First-principles data

| Compound | Functional | Remark | Result |
|---|---|---|---|
| Ga0.875Al0.125N/Al0.875In0.125N interface, strained to GaN (0001) | HSE06 with spin–orbit coupling | this method failed a lab check: barrier for holes | valence band lineup (Ga0.875Al0.125N measured from Al0.875In0.125N) 0.376 eV |
| LaScO3/SrTi0.5Zr0.5O3 interface, strained to LaScO3 (001) | a dielectric-dependent hybrid with spin–orbit coupling | - | valence band lineup (LaScO3 measured from SrTi0.5Zr0.5O3) 0.084 eV; calculated Eg(LaScO3) 6.168 eV; calculated Eg(SrZr0.5Ti0.5O3) 4.502 eV |
| GaAs0.125P0.5625Sb0.3125/Ge interface, strained to Ge (110) | HSE06 with spin–orbit coupling | - | valence band lineup (GaAs0.125P0.5625Sb0.3125 measured from Ge) -0.390 eV; calculated Eg(GaAs0.125P0.5625Sb0.3125) 1.432 eV; calculated Eg(Ge) 0.716 eV |
| Ge/Al0.5625Ga0.4375As0.75P0.25 interface, strained to Ge (110) | HSE06 with spin–orbit coupling | - | valence band lineup (Ge measured from Al0.5625Ga0.4375As0.75P0.25) 1.046 eV; calculated Eg(Ge) 0.716 eV; calculated Eg(Al0.5625Ga0.4375As0.75P0.25) 1.965 eV |
| β-AlGaO3/β-Al0.75Ga1.25O3 on β-Al1.25Ga0.75O3(010) | a dielectric-dependent hybrid with spin–orbit coupling | this method failed a lab check: barrier for holes | valence band lineup (β-AlGaO3 measured from β-Al0.75Ga1.25O3) -0.025 eV |
| ZnO/Mg0.375Zn0.625O on Al0.25Ga0.75N(0001) | HSE06 with spin–orbit coupling | this method failed a lab check: barrier for holes | valence band lineup (ZnO measured from Mg0.375Zn0.625O) 0.360 eV |
| PbHf0.75Ti0.25O3/SrSnO3 on KTaO3(001) | a dielectric-dependent hybrid with spin–orbit coupling | - | valence band lineup (PbHf0.75Ti0.25O3 measured from SrSnO3) 1.604 eV; calculated Eg(PbHf0.75Ti0.25O3) 2.984 eV; calculated Eg(SrSnO3) 4.530 eV |
| LaScO3/SrZr0.25Sn0.75O3 on LaScO3(001) | a dielectric-dependent hybrid with spin–orbit coupling | - | valence band lineup (LaScO3 measured from SrZr0.25Sn0.75O3) 0.584 eV; calculated Eg(LaScO3) 6.168 eV; calculated Eg(SrZr0.25Sn0.75O3) 5.356 eV |
| β-In0.25Al0.75GaO3/β-Ga2O3 interface, strained to β-Al0.75Ga1.25O3 (010) | a dielectric-dependent hybrid with spin–orbit coupling | this method failed a lab check: barrier for holes | valence band lineup (β-In0.25Al0.75GaO3 measured from β-Ga2O3) 0.075 eV |
| β-AlGaO3/β-Ga1.5Al0.5O3 interface, strained to β-Ga2O3 (010) | a dielectric-dependent hybrid with spin–orbit coupling | this method failed a lab check: barrier for holes | valence band lineup (β-AlGaO3 measured from β-Ga1.5Al0.5O3) -0.078 eV |
| β-Ga0.5Al1.5O3/β-Al0.25In0.25Ga1.5O3 interface, strained to β-Al0.5Ga1.5O3 (010) | a dielectric-dependent hybrid with spin–orbit coupling | this method failed a lab check: barrier for holes | valence band lineup (β-Ga0.5Al1.5O3 measured from β-Al0.25In0.25Ga1.5O3) -0.161 eV |
| KTaO3/SrTi0.5Zr0.5O3 interface, strained to KTaO3 (001) | a dielectric-dependent hybrid with spin–orbit coupling | - | valence band lineup (KTaO3 measured from SrTi0.5Zr0.5O3) 0.016 eV; calculated Eg(KTaO3) 3.775 eV; calculated Eg(SrZr0.5Ti0.5O3) 4.554 eV |